First-principles data

rev-vdW-DF2 with spin-orbit coupling gives a 6-layer stack of WSe2 in AbA CaC AbA CaC AbA BcB stacking (sites lettered from the bottom, anions in capitals) (remark: not checked against measurements) a fraction of the CBM probability density in layer 5 from the bottom of 14 % and a fraction of the CBM probability density in layer 6 from the bottom of 3 %.